DFT results

| Formula | Space group | Method | Calculated band gap [eV] |
|---|---|---|---|
| Cs₂LaInBr₆ | #14 | HSE06 | 3.70 |